Within PBEsol, a neutral germanium-on-iron antisite (Ge_Fe) (site 2 of 2) in hexagonal MnFe6Ge (space group P-6m2, no. 187) (24-atom supercell, referenced to the pure elements) (remark: doubtful) is found to have an E_f of 0.13 eV.
The (110) surface of TaNbW2 (space group P4/mmm) (6.8 Å film) was studied in vdW-DF3-opt1, where its density of states N(E) averaged over approximately E_F ± 0.2 eV equals 0.984 states/eV per atom.
A sheet of Hf2Pt3S7Se3 was studied in BEEF-vdW, where its calculated width of the largest electronic gap close to E_F equals 0.809 eV and its calculated electronic gap between occupied and empty levels equals 0.809 eV.
Within PBEsol, trigonal YAgSe2 (space group P-3m1, no. 164) is found to have a lowest ω_opt(Γ) (< 0 if imaginary) of 51.46 1/cm.
The (010) surface of PdNiTe (space group Pnma) (7.5 Å film) was studied in TM (remark: doubtful: it includes the strain energy of another functional's geometry), where its surface energy γ equals 1.19 J/m2.
The (010) face of orthorhombic GaO (space group Immm, no. 71) (d_slab = 9.9 Å) was studied in HSE06, where its calculated energy gap equals 3.15 eV.
Within PBEsol, gold substituting for platinum (Au_Pt) in tetragonal Y4PtIn3 (space group P4/mmm, no. 123) (site fraction 1/4) (remark: doubtful) is found to have a substitution energy E_sub of 0.56 eV.
The (010) surface of LaIrAl (space group Pnma) (8.5 Å film) was studied in optB88-vdW (remark: doubtful: it includes the strain energy of another functional's geometry), where its surface energy γ equals 1.32 J/m2.
The (010) face of monoclinic GaAl2Sb3 (space group Cc, no. 9) (d_slab = 19.5 Å) was studied in HSE06, where its calculated min. direct gap equals 1.427 eV.
Within BLYP, orthorhombic SrLaNiO4 (space group Cmcm, no. 63) is found to have a density of states N(E) averaged over approximately E_F ± 0.4 eV of 0.188 states/eV per atom.
Ru substituting for Pt (next to 6 Te) in mitrofanovite Pt3Te4 (space group R-3m) (1 in 12) was studied in PBEsol, where its density of states N(E) averaged over approximately E_F ± 0.4 eV equals 0.451 states/eV per atom.
Within HSE12, orthorhombic Sc8BiSbSe6 (space group Cmmm, no. 65) is found to have a calculated energy gap of 0.00 eV.
Sulfur substituting for oxygen (S_O) (4-fold site) in rhombohedral BaCoSe2O8 (space group R-3, no. 148) (site fraction 1/24) was studied in r2SCAN+rVV10 (remark: doubtful: it includes the strain energy of another functional's geometry), where its substitution energy E_sub equals 2.61 eV.
tetragonal CeCoSb2 (space group P4/nmm, no. 129) was studied in SevenNet-0 (machine-learned potential), where its average volume per atom equals 22.9 A^3/atom.
Nitrogen substituting for sulfur (N_S) (next to 3 Hf) in trigonal HfSn2S2Se4 (space group P3m1, no. 156) (site fraction 1/8) was studied in rVV10, where its substitution energy E_sub equals 1.55 eV.
Copper substituting for cobalt (Cu_Co) in tetragonal CoAgAl2 (space group I-4m2, no. 119) (site fraction 1/9) was studied in r2SCAN, where its density of states N(E) averaged over approximately E_F ± 0.4 eV equals 0.365 states/eV per atom.
Within r2SCAN-L, a neutral missing niobium atom (v_Nb) in cubic ZrNbAl4 (space group F-43m, no. 216) (24-atom supercell, referenced to the pure elements) is found to have an E_f of 2.65 eV.
The (110) face of tetragonal InSn3Se4 (space group P4/mmm, no. 123) (d_slab = 8.9 Å) was studied in HSE06, where its workfunction equals 4.23 eV.
Within r2SCAN, beryllium substituting for magnesium (Be_Mg) in monoclinic CsKMgPb (space group P2_1/m, no. 11) (site fraction 1/8) is found to have a calculated width of the largest electronic gap close to E_F of 0.375 eV and a calculated electronic gap between occupied and empty levels of 0.375 eV.
The (100) face of monoclinic Eu5Pd2 (space group C2/c, no. 15) (d_slab = 8.2 Å) was studied in r2SCAN, where its calculated energy gap equals 0.00 eV.
Within HSE06, the (110) surface of Zr3PtN (space group Cmcm) (9.6 Å film) is found to have a density of states N(E) averaged over approximately E_F ± 0.2 eV of 0.478 states/eV per atom.
Within BEEF-vdW, tetragonal Pt3Cu2Al3 (space group P4mm, no. 99) is found to have a density of states N(E) averaged over approximately E_F ± 0.4 eV of 0.364 states/eV per atom.
Within r2SCAN+D3(BJ)-ATM+SOC, the (100) face of monoclinic In2PSb (space group C2, no. 5) (d_slab = 17.5 Å) (remark: doubtful: it includes the strain energy of another functional's geometry) is found to have a surface energy γ of 0.66 J/m2.
A neutral strontium-on-calcium antisite (Sr_Ca) in monoclinic Sr2CaNbO6 (space group P2_1/c, no. 14) (40-atom supercell) was studied in r2SCAN+D3(BJ)-ATM, where its density of states N(E) averaged over approximately E_F ± 0.4 eV equals 0.938 states/eV per atom.